First-principles data

## Cr<sub>4</sub>CP<sub>3</sub> [C2, No. 5]
mBEEF results
remark: doubtful: it includes the strain energy of another functional's geometry
E<sub>form</sub>: 0.21 eV/atom

## Hf<sub>2</sub>Mg<sub>2</sub>SbAs [Cmcm, No. 63]
r²SCAN+rVV10 results
remark: doubtful: it includes the strain energy of another functional's geometry
E<sub>form</sub>: -0.54 eV/atom

## Cd<sub>2</sub>Si<sub>2</sub>PAs<sub>3</sub> [C2, No. 5]
revM11 results
calculated largest spacing between adjacent energy levels near the Fermi level: 5.875 eV
calculated energy gap between occupied and unoccupied states: 5.875 eV

## (010) Ga<sub>2</sub>In<sub>3</sub>PSb<sub>4</sub> surface [Imm2, No. 44], slab thickness = 8.8 Å
PBEsol results
surface formation energy: 0.49 J/m²

## MgSbSe2Br [C2/m], (100) surface, 13.0 Å film
HSE06 results
valence band maximum below the vacuum level: 5.87 eV

## VCoS<sub>3</sub> [P2<sub>1</sub>/m, No. 11]
PBEsol results
remark: without LO-TO splitting
ω<sub>max</sub>(Γ): 446 cm^-1

## (100) CoPTe surface [Pmn2<sub>1</sub>, No. 31], slab thickness = 5.4 Å
PET-OMat-S (machine-learned potential) results
surface formation energy: 0.90 J/m²

## NbHf<sub>2</sub>ScO<sub>8</sub> [C2, No. 5], fluorine dopant on an oxygen site (4-fold site), 1/16 substitution
r2SCAN results
net μ<sub>spin</sub> per cell: 1 μB